Calculated properties

| formula | system | method | result |
|---|---|---|---|
| TS of the protolysis TaBr<sub>5</sub>(g) + CH<sub>3</sub>CH<sub>2</sub>OH(g) → Ta(CH<sub>3</sub>CH<sub>2</sub>O)Br<sub>4</sub>(g) + HBr(g) | singlet reaction channel | ωB97X-D3(BJ) | Ta-Br distance (breaking bond) 2.84 Å; Ta-Br Mayer bond order (breaking bond) 0.49; H-O distance (breaking bond) 1.44 Å; H-O Mayer bond order (breaking bond) 0.20; Ta-O distance (forming bond) 1.97 Å; Ta-O Mayer bond order (forming bond) 0.89 |
| product complex for the gas-phase ligand-exchange reaction Ta(CH<sub>3</sub>)<sub>2</sub>Br<sub>3</sub> + Al(CH<sub>3</sub>)<sub>3</sub> → Ta(CH<sub>3</sub>)<sub>3</sub>Br<sub>2</sub> + Al(CH<sub>3</sub>)<sub>2</sub>Br | singlet state | ωB97X-D3(BJ) | Ta-Br distance (bond that the reaction breaks) 2.85 Å; Ta-Br Mayer bond order (bond that the reaction breaks) 0.45; Al-C distance (bond that the reaction breaks) 3.65 Å; Al-C Mayer bond order (bond that the reaction breaks) 0.00; Ta-C distance (bond that the reaction forms) 2.14 Å; Ta-C Mayer bond order (bond that the reaction forms) 1.16 |